Calculated properties

Calculations on Ag substituting for Zn in LiZn3 [P63/mmc] (5.56% Ag) with r2SCAN (remark: doubtful: the k-mesh, or the interpolation on it, may be too coarse) yield a density of states within about 0.4 eV of the Fermi level of 0.221 states/eV per atom.

Calculations on tetragonal GeHfN8Si4 [I-4] with PBEsol (remark: doubtful) yield a hole mass (harmonic mean over directions) of 2.237 m_e.